Calculated properties

rhombohedral AlIr<sub>3</sub>La<sub>2</sub> (space group R-3m, no. 166) by r2SCAN => mean atoms-in-molecules (AIM) charge on La 1.39 e, mean atoms-in-molecules (AIM) charge on Ir -1.54 e, mean atoms-in-molecules (AIM) charge on Al 1.83 e
rhombohedral Pb<sub>2</sub>PoS (space group R-3m, no. 166) by r2SCAN+rVV10 => mean atoms-in-molecules (AIM) charge on Pb 0.84 e, mean atoms-in-molecules (AIM) charge on Po -0.65 e, mean atoms-in-molecules (AIM) charge on S -1.03 e
monoclinic C<sub>9</sub>H<sub>18</sub>S<sub>2</sub>Te (space group P2<sub>1</sub>, no. 4) by r2SCAN+rVV10 => mean atoms-in-molecules (AIM) charge on C -0.10 e, mean atoms-in-molecules (AIM) charge on H 0.03 e, mean atoms-in-molecules (AIM) charge on Te 0.40 e, mean atoms-in-molecules (AIM) charge on S -0.06 e
Rb3KBr4 (space group Cmmm) by r2SCAN+rVV10 => mean atoms-in-molecules (AIM) charge on Rb 0.83 e, mean atoms-in-molecules (AIM) charge on K 0.85 e, mean atoms-in-molecules (AIM) charge on Br -0.84 e
trigonal Ga<sub>6</sub>Ba<sub>5</sub>F<sub>2</sub> (space group P-3c1, no. 165) by r2SCAN => mean atoms-in-molecules (AIM) charge on Ba 1.31 e, mean atoms-in-molecules (AIM) charge on Ga -0.80 e, mean atoms-in-molecules (AIM) charge on F -0.89 e
monoclinic ZnSiP (space group C2/m, no. 12) by r2SCAN => mean atoms-in-molecules (AIM) charge on Zn 0.65 e, mean atoms-in-molecules (AIM) charge on Si 0.50 e, mean atoms-in-molecules (AIM) charge on P -1.16 e
orthorhombic Pt<sub>3</sub>Ni<sub>2</sub>Mn (space group Cmmm, no. 65) by r2SCAN => mean atoms-in-molecules (AIM) charge on Mn 1.00 e, mean atoms-in-molecules (AIM) charge on Ni 0.40 e, mean atoms-in-molecules (AIM) charge on Pt -0.60 e
monoclinic SnI<sub>3</sub>Cl (space group P2<sub>1</sub>, no. 4) by r2SCAN+rVV10 => mean atoms-in-molecules (AIM) charge on Sn 1.47 e, mean atoms-in-molecules (AIM) charge on I -0.30 e, mean atoms-in-molecules (AIM) charge on Cl -0.56 e
monoclinic ThPbK<sub>2</sub>S<sub>4</sub> (space group P2/m, no. 10) by r2SCAN+rVV10 => mean atoms-in-molecules (AIM) charge on K 0.81 e, mean atoms-in-molecules (AIM) charge on Pb 1.06 e, mean atoms-in-molecules (AIM) charge on Th 2.35 e, mean atoms-in-molecules (AIM) charge on S -1.26 e
rhombohedral Zr<sub>4</sub>MnS<sub>8</sub> (space group R-3m, no. 166) by r2SCAN => mean atoms-in-molecules (AIM) charge on Mn 1.28 e, mean atoms-in-molecules (AIM) charge on Zr 2.07 e, mean atoms-in-molecules (AIM) charge on S -1.20 e
triclinic C<sub>12</sub>H<sub>14</sub>FeN<sub>4</sub>O<sub>6</sub> (space group P-1, no. 2) by r2SCAN+rVV10 => mean atoms-in-molecules (AIM) charge on Fe 1.61 e, mean atoms-in-molecules (AIM) charge on C 0.65 e, mean atoms-in-molecules (AIM) charge on O -1.27 e, mean atoms-in-molecules (AIM) charge on N -1.29 e, mean atoms-in-molecules (AIM) charge on H 0.24 e
NaRhF4 (space group P21/c) by r2SCAN => mean atoms-in-molecules (AIM) charge on Na 0.91 e, mean atoms-in-molecules (AIM) charge on Rh 1.69 e, mean atoms-in-molecules (AIM) charge on F -0.65 e
orthorhombic BiSr<sub>2</sub>Se<sub>4</sub> (space group Pbam, no. 55) by r2SCAN+rVV10 => mean atoms-in-molecules (AIM) charge on Sr 1.51 e, mean atoms-in-molecules (AIM) charge on Bi 1.17 e, mean atoms-in-molecules (AIM) charge on Se -1.05 e
tetragonal CuYSbO (space group P4/nmm, no. 129) by r2SCAN => mean atoms-in-molecules (AIM) charge on Y 2.10 e, mean atoms-in-molecules (AIM) charge on Cu 0.06 e, mean atoms-in-molecules (AIM) charge on Sb -0.72 e, mean atoms-in-molecules (AIM) charge on O -1.43 e
monoclinic Al<sub>4</sub>Zn<sub>3</sub> (space group C2/m, no. 12) by r2SCAN => mean atoms-in-molecules (AIM) charge on Zn -0.49 e, mean atoms-in-molecules (AIM) charge on Al 0.37 e
monoclinic NiY<sub>4</sub>Sb (space group P2<sub>1</sub>/m, no. 11) by r2SCAN => mean atoms-in-molecules (AIM) charge on Y 1.16 e, mean atoms-in-molecules (AIM) charge on Ni -2.59 e, mean atoms-in-molecules (AIM) charge on Sb -2.06 e